Q: What does transition-state theory with Eckart tunneling on CCSD(T)//ωB97X-D3(BJ) give for the homogeneous gas reaction SiHCl3 + SiF2 → SiHCl2SiClF2 (bond insertion) (remark: the same calculation in ωB97M-V missed its lab check on rates; may be far slower at low pressure)?
A: The log₁₀[k∞(100 °C)/(cm³ molec⁻¹ s⁻¹)] is -25.2, the log₁₀[k∞(200 °C)/(cm³ molec⁻¹ s⁻¹)] is -23.0, the log₁₀[k∞(300 °C)/(cm³ molec⁻¹ s⁻¹)] is -21.5 and the log₁₀[k∞(400 °C)/(cm³ molec⁻¹ s⁻¹)] is -20.4.

Q: What does DD-RSH-CAM give for P at an interstitial site in Si?
A: The distance between P and its nearest neighbor Si in the 0 charge state is 2.16 Å and the distance between P and its nearest neighbor Si in the -1 charge state is 2.12 Å.

Q: What does rev-vdW-DF2 give for the reaction 1/2 [IrCl3]2(g) + 5/4 SiH3Cl(g) → IrSi(s) + 1/4 SiHCl3(g) + 7/2 HCl(g) (remark: this method missed its lab check, putting depositions too far uphill)?
A: The electronic energy of reaction is -3.09 eV, the ΔG at 200 °C with each gas at 1 bar is -4.29 eV, the ΔG at 300 °C with each gas at 1 bar is -4.53 eV and the ΔG at 400 °C with each gas at 1 bar is -4.77 eV.

Q: What does HSE06 on r²SCAN+rVV10 geometries give for an unsupported (100) nanosheet comprising 8 cationic layers of t-Hf0.5Zr0.5O2 (P42/nmc) (planes indexed in a 3.6 × 3.6 × 5.2 Å lattice, alternating hafnium and zirconium planes, NH replacing oxygen at 3 site(s) per 37 Å² on each face) (remark: not checked against measurements; it may have no barrier to the lower form; sensitive to the arrangement of H; only metastable)?
A: The absolute difference in E_vac between the top and bottom surfaces is 0.00 eV.

Task: estimate the ωB97M-V//ωB97X-D3(BJ) result for Br⁺ fragment ion production via e⁻ + AsCl2Br → AsCl2 + Br⁺ + 2e⁻ in the gas phase (remark: not checked against measurements).
Answer: thermodynamic threshold energy at 0 K 14.19 eV

Task: estimate the LC-ωPBE-D3(BJ)/SMD//B3LYP-D4 result for the aqueous cleavage of the Al-Sb bond of Al(OH)2(H2O)-SbH2 (a cluster model of AlSb) by HBr (3 further explicit waters, etchant at 1 mol/L, its parts already together, an alternative to the lowest path found, direct path with no adduct) (remark: this method missed its lab check; the metal has fewer neighbors than in many solids, so may react far more easily than its film; the metal may hold too few waters; ωB97M-V's barriers on metals are below measured ones).
Answer: free energy of activation ΔG_act (25 °C, max. rise from reactants or any prior minimum) 46.4 kJ mol⁻¹

Task: estimate the r²SCAN+rVV10 result for polar orthorhombic (Pca21) Hf0.5Zr0.5O2 with Ce on 6.25% of the cation sites ((111) film at -1% biaxial strain, one quasi-random Hf15Zr15Ce2O64 cell).
Answer: volumetric mass density 8.254 g/cc and effective polar phonon frequency ω_eff 308 cm-1

Q: What does RPBE give for 2-atom copper cluster on the (0001) surface of titanium (lowest-energy geometry found, no chemical reaction with the support) (remark: the same calculation in r2SCAN+rVV10 missed its lab check; the slab's magnetism may be an artefact)?
A: The energy released per atom when isolated adatoms aggregate into the cluster (positive if exothermic) is 0.12 eV, the reaction energy for cluster(N) → cluster(N−1) + isolated adatom, all adsorbed is 0.25 eV, the energy per atom above the bulk-metal reference is -0.12 eV and the Eb/n relative to isolated gas-phase atoms (positive = bound) is 3.16 eV.

Task: estimate the r2SCAN meta-GGA result for 3C-SiC:P (F-43m, [P] = 1.8×10²¹ cm⁻³, 3.7% of C sites) (periodically doped with neutral impurities, r2SCAN cell parameters from before doping, excluding SOC) (remark: not checked against measurements).
Answer: change in VBM energy due to doping, with the host atom cores as reference 0.004 eV, unfolded weight at the valence band edge Ev 96 %, P-projected weight of the valence-band edge 6.7 %, CBM shift upon doping, with host-core alignment -0.134 eV, conduction-band-edge spectral weight after doping 98 % and P contribution to the conduction band minimum 3.7 %

Task: estimate the RPA@PBEsol//r²SCAN+rVV10 result for SiMe3Cl adsorbed on bare Ge(100), with buckled dimers (p(2×2)) (0.78 intact molecules per nm²) (remark: not checked against measurements).
Answer: adsorption energy, negative when adsorption is favourable -0.45 eV

Task: estimate the PBEsol + Boltzmann transport with a constant mean free path result for RhBi3 (space group No. 62) (after r2SCAN structural relaxation, unit cell with b < a < c) (remark: the same calculation in r2SCAN missed its lab check; without dispersion, so weakly bound layers or chains may lie too far apart; the mean Hall coefficient's sign depends on the scattering that is assumed; so anisotropic that a polycrystal's value can lie far from the mean).
Answer: nH(295 K) from the magnitude of the mean Hall coefficient 2.46 ×10²² cm⁻³ and Hall mobility at 295 K normalized to a 1 nm mean free path 1.14 cm²/Vs

Q: What does r2SCAN meta-GGA give for monoclinic P21/c ZrO2 doped with 6.25% Ge on the cation sites (on a (001) polar-phase template at -3% epitaxial strain, in its own energetically favored orientation, one Zr30Ge2O64 quasirandom configuration) (remark: not checked against measurements)?
A: The direction-averaged clamped-strain static permittivity is 19.3, the clamped static out-of-plane κ for the long axis along the film normal and the 2-fold axis in the film plane is 16.2, the average ion-clamped dielectric constant ε∞ is 4.84, the lowest eigenvalue of the clamped static dielectric tensor is 16.0, the intermediate principal value of the clamped static dielectric tensor is 20.5 and the greatest principal value of the static relative permittivity tensor at zero strain change is 21.4.

Q: What does r²SCAN+rVV10 give for HF adsorbate on F-modified α-cristobalite SiO2(101) (F: 4.9 nm⁻²) (0.61 intact molecules per nm²)?
A: The shortest F-H···O hydrogen bond length, from adsorbate H to acceptor O is 1.97 Å and the largest adsorption-induced change in F-H bond length is 0.009 Å.

Q: What does rev-vdW-DF2 give for SiCl2 on Si-terminated Mo5Si3(110) (remark: this method missed its lab check on binding energies)?
A: The harmonic Gibbs free energy of adsorption at 10 Pa and 200 °C is -1.26 eV, the harmonic Gibbs free energy of adsorption at 10 Pa and 300 °C is -1.00 eV and the harmonic Gibbs free energy of adsorption at 10 Pa and 400 °C is -0.75 eV.

Task: estimate the GGA-PBEsol result for Pt ad-cluster of 2 atoms on a freestanding MoS2 sheet one layer thick, lacking one in 16 of its top S atoms (lowest-energy geometry found, no chemical reaction with the support) (remark: the same calculation in r2SCAN+rVV10 missed its lab check; a much lower form may have been missed; the flat form isn't level).
Answer: energy per atom above the bulk-metal reference 1.45 eV

Q: What does HSE06 hybrid DFT give for a N dopant on an O site in monoclinic Ga2O3 (ground-state structure at each charge state q) (remark: the supercell may bias an open shell's anisotropy; not checked against measurements)?
A: The ΔEf (q = 0) at a hydrostatic volume change ΔV/V0 = -1.5% is 37 meV, the ΔEf (q = 0) at a hydrostatic volume change ΔV/V0 = +1.5% is -37 meV, the strain-induced shift in formation energy under -2% in-plane biaxial strain on (001), charge state q = 0 is 124 meV, the strain-induced shift in formation energy under +2% in-plane biaxial strain on (001), charge state q = 0 is -136 meV, the formation energy change ΔE_form of the defect in charge state 0 (uniaxial stress ∥ [100], -1% strain) is 18 meV and the formation energy change ΔE_form of the defect in charge state 0 (uniaxial stress ∥ [100], +1% strain) is -18 meV.

Task: estimate the scalar-relativistic ωB97M-V result for the isolated neutral Mn–Te diatomic system (lowest state identified, atoms colliding head-on, vs. initial relative kinetic energy) (remark: not checked against measurements).
Answer: distance of closest approach r0 at E = 1 eV 1.935 Å, distance of closest approach r0 at E = 3 eV 1.837 Å, distance of closest approach r0 at E = 10 eV 1.646 Å, distance of closest approach r0 at E = 30 eV 1.408 Å, distance of closest approach r0 at E = 100 eV 1.121 Å and distance of closest approach r0 at E = 300 eV 0.865 Å

Task: estimate the r2SCAN meta-GGA result for an O atom (bonded to 2 In and 1 Ga; 3.16 Å from the defect) at an O vacancy (charge 0; the missing O was bonded to 3 In and 1 Zn; nearest metals Zn at 1.6 Å, In at 1.9 Å, In at 2.5 Å, In at 2.9 Å and In at 3.1 Å) in amorphous In-Ga-Zn oxide (In:Ga:Zn = 3:1:2) (remark: not checked against measurements; a learned potential made the glass; it may ionize in a larger cell; with the core hole its sign may differ).
Answer: O 1s binding energy shift in the initial-state approximation, relative to the O mean in the pristine film 0.04 eV and initial-state O 1s core-level shift (CLS) from the same atom's binding energy in the pristine structure -0.26 eV

Task: estimate the LAK + Boltzmann transport with a constant mean free path result for Mg3FeAl9Si5 (space group No. 189) (crystal structure from r2SCAN) (remark: not checked against measurements).
Answer: orbital MR (B ⊥ I, Bλ = 100 T nm, three-axis average) 2.0 %, orbital MR (B ⊥ I, Bλ = 1000 T nm, three-axis average) 66 %, longitudinal orbital MR (three-axis average, field × mean free path = 100 T nm) 1.1 % and longitudinal orbital MR (three-axis average, field × mean free path = 1000 T nm) 22 %

Task: estimate the HSE06 on r²SCAN geometries result for a Zn atom (with a share of the trapped electrons; neighbours O at 1.96, 1.99 and 2.08 Å; nearest metal Zn at 2.46 Å; 2.44 Å from the defect) at interstitial H (charge -1; as a hydroxyl; nearest metals Ga at 2.4 Å, Zn at 2.4 Å, Zn at 2.6 Å, Zn at 2.7 Å and Zn at 2.9 Å) in amorphous multicomponent oxide with In, Ga and Zn cations in a mole ratio of 2:1:2 (remark: such values missed their lab check; a learned potential made the glass; metals trap two of the electrons, and in HSE06 such forms are almost never as stable as charge +1; includes a lasting rearrangement of the glass).
Answer: C_Q (e²qQ/h) of ⁶⁷Zn 25.1 MHz and η (EFG) 0.05

Q: What does harmonic transition-state theory on rev-vdW-DF2 give for the surface reaction CH2CCHCCH* + O* ⟶ CHCCHCCH* + OH* on the Mo(110) slab (remark: this method missed its lab check on barriers)?
A: The common logarithm of the rate constant of the forward reaction in s⁻¹ per site, at 200 °C and unit coverages is 0.7, the common logarithm of the rate constant of the forward reaction in s⁻¹ per site, at 300 °C and unit coverages is 2.9, the common logarithm of the rate constant of the forward reaction in s⁻¹ per site, at 400 °C and unit coverages is 4.4 and the log10 kb (s⁻¹ per site, unit coverages) at 300 °C is 6.4.

Task: estimate the HSE06 on r²SCAN+rVV10 geometries result for Gd-doped, O-deficient tetragonal ZrO2 (P42/nmc) with Gd on 6.25% of cation sites and compensating vacancies on 1.56% of O sites (on a (111) polar-phase template at 0% epitaxial strain, in its own energetically favored orientation, one Zr30Gd2O63 quasirandom configuration) (remark: not checked against measurements; 4f levels left out).
Answer: calculated Eg (counting any defect levels) 5.7 eV

Task: estimate the r²SCAN+rVV10 result for an N atom (bonded to N and 2 C, and to Cu of the surface) of intact adsorbed Me2NNH2 on adsorbate-free Cu(111) (θ = 1.14 nm⁻²).
Answer: d(N–N) 1.46 Å, shortest N–C bond length 1.46 Å, length of the longest nitrogen–carbon bond 1.47 Å, interatomic distance of the N-Cu bond (adsorbate to substrate) 2.22 Å and perpendicular height above the outermost heavy atom of the adsorbate-free substrate 2.3 Å

Task: estimate the RPBE result for H at the Σ3 symmetric tilt boundary with (111) boundary plane and [1-10] tilt axis in fcc Ir (1 solute atom per 0.77 nm²) (remark: only its sign in r2SCAN was checked against measurements).
Answer: Rice-Wang ΔW_sep per solute, most favorable free-surface site on either side of the fracture (< 0 embrittling) -1.48 eV